compound & space group & method & number of 2p electrons per oxygen atom in filled states & normalized first moment of the occupied O 2p projected density of states about the VBM [eV] \\
\hline
WVMnO$_{6}$ & P$\bar{1}$, No. 2 & r2SCAN+U & 4.9 & -4.08 \\